Simulation summary

non-polar orthorhombic (Pbcn) HfO2 with Al on 6.25% of the cation sites, Ti on 3.12% of the cation sites and compensating vacancies on 1.56% of the O sites (stress-free, one quasi-random Hf29Al2TiO63 cell) was studied in HSE06 on r²SCAN+rVV10 geometries (remark: not checked against measurements), where its energy relative to the polar Pca21 phase equals -12.2 meV per formula unit.
Within LDA, antipolar orthorhombic (Pbca) HfO2 with Ca on 3.12% of the cation sites, compensating vacancies on 1.56% of the O sites and uncompensated vacancies on 1.56% of the O sites (stress-free, one quasi-random Hf31CaO62 cell) (remark: not checked against measurements) is found to have an energy relative to the polar Pca21 phase of -15.4 meV per formula unit.
Within r2SCAN, tetragonal (P42/nmc) Hf0.5Zr0.5O2 with La on 12.5% of the cation sites, Si on 6.25% of the cation sites and compensating vacancies on 3.12% of the O sites (stress-free, one quasi-random Hf13Zr13La4Si2O62 cell) (remark: the same calculation in r2SCAN+rVV10 missed its lab check; the tetragonal cell is distorted, and is tetragonal only on average) is found to have an energy relative to the polar Pca21 phase of -43.1 meV per formula unit.
Within PBEsol, antipolar orthorhombic (Pbca) ZrO2 with Sc on 6.25% of the cation sites and Ta on 6.25% of the cation sites (stress-free, one quasi-random Zr28Sc2Ta2O64 cell) (remark: not checked against measurements) is found to have an energy relative to the polar Pca21 phase of -10.4 meV per formula unit.
monoclinic (P21/c) Hf0.5Zr0.5O2 with Gd on 6.25% and Si on 3.12% of cation sites and compensating vacancies on 1.56% of O sites (fully relaxed, single Zr15Hf14Gd2SiO63 SQS) was studied in HSE06 on r²SCAN+rVV10 geometries (remark: not checked against measurements), where its energy relative to the polar Pca21 phase equals -54.5 meV per formula unit.
Within HSE06 on r²SCAN+rVV10 geometries, P21/c Hf0.5Zr0.5O2 with 12.5% of the cations replaced by Fe, charge-balanced by O vacancies at 3.12% site concentration (fully relaxed, single Hf14Zr14Fe4O62 SQS) (remark: not checked against measurements) is found to have an energy relative to the polar Pca21 phase of -63.3 meV per formula unit.
Within PBEsol, orthorhombic antipolar HfO2 (space group No. 61, Pbca) containing tin on 12.5% of its cation sites (fully relaxed, single Hf28Sn4O64 SQS) (remark: not checked against measurements) is found to have an energy relative to the polar Pca21 phase of -13.8 meV per formula unit.
tetragonal P42/nmc HfO2 with In and Ta substituting 6.25% and 6.25% of the cations, respectively (fully relaxed, single Hf28In2Ta2O64 SQS) was studied in r2SCAN (remark: the same calculation in r2SCAN+rVV10 missed its lab check), where its energy relative to the polar Pca21 phase equals 70.9 meV per formula unit.
monoclinic (P21/c) ZrO2 with Al on 6.25% and Ge on 3.12% of cation sites and compensating vacancies on 1.56% of O sites (fully relaxed, single Zr29Al2GeO63 SQS) was studied in LDA (remark: not checked against measurements; the polar phase is strongly distorted), where its energy relative to the polar Pca21 phase equals -22.3 meV per formula unit.
monoclinic (P21/c) ZrO2 with La on 12.5% of the cation sites and compensating vacancies on 3.12% of the O sites, with the dopants filling adjacent cation planes in turn, normal to the polar phase's a axis (Zr28La4O62 supercell, zero stress) was studied in r²SCAN+rVV10 (remark: not checked against measurements; a more distorted form of the stress-free polar phase is lower), where its energy relative to the polar Pca21 phase equals -14.3 meV per formula unit.
Within r²SCAN+rVV10, non-polar orthorhombic (Pbcn) HfO2 with Sc on 6.25% of the cation sites, compensating vacancies on 1.56% of the O sites and uncompensated vacancies on 1.56% of the O sites (stress-free, one quasi-random Hf30Sc2O62 cell) (remark: not checked against measurements) is found to have an energy relative to the polar Pca21 phase of 90.6 meV per formula unit.
Within r2SCAN, the antipolar Pbca polymorph of HfO2 co-substituted with gadolinium (6.25% of metal sites) and titanium (3.12% of metal sites) and compensated by oxygen vacancies (1.56% of oxygen sites) (fully relaxed, single Hf29Gd2TiO63 SQS) (remark: not checked against measurements) is found to have an energy relative to the polar Pca21 phase of -13.6 meV per formula unit.
Within HSE06 on r²SCAN+rVV10 geometries, monoclinic (P21/c) HfO2 with La on 12.5% of the cation sites and Ta on 12.5% of the cation sites (stress-free, one quasi-random Hf24La4Ta4O64 cell) (remark: not checked against measurements; the polar phase is strongly distorted) is found to have an energy relative to the polar Pca21 phase of -8.3 meV per formula unit.
niobium- and nitrogen-doped Hf0.5Zr0.5O2 in the nonpolar Pbcn o-phase (12.5% of cation sites and 6.25% of anion sites, respectively) (fully relaxed, single Hf14Zr14Nb4O60N4 SQS) was studied in HSE06 on r²SCAN+rVV10 geometries (remark: not checked against measurements), where its energy relative to the polar Pca21 phase equals 4.6 meV per formula unit.
Within LDA, antipolar orthorhombic (Pbca) HfO2 with Zr on 75% of the cation sites, with the dopants filling adjacent cation planes in turn, normal to the polar phase's c axis (Zr24Hf8O64 supercell, zero stress) (remark: not checked against measurements) is found to have an energy relative to the polar Pca21 phase of -14.5 meV per formula unit.
non-polar orthorhombic (Pbcn) HfO2 with Zr on 50% of the cation sites, with the dopants filling adjacent cation planes in turn, normal to the polar phase's b axis (Hf16Zr16O64 supercell, zero stress) was studied in HSE06 on r²SCAN+rVV10 geometries (remark: not checked against measurements), where its energy relative to the polar Pca21 phase equals 19.6 meV per formula unit.